At the r²SCAN level, VCo2 in Immm (remark: doubtful) shows a bulk elastic modulus of 199 GPa. At the r²SCAN level, monoclinic Sr2MgO2I2 in C2/m, no. 12 shows a bulk elastic modulus of 33 GPa. According to SevenNet-0 (machine-learned potential), monoclinic La3Au2Sn4 in C2/m, no. 12 has a bulk elastic modulus of 53 GPa. According to PET-OMAD-S (machine-learned potential), orthorhombic Ag2CdSiSe2Te2 in Fmm2, no. 42 has a bulk elastic modulus of 50 GPa.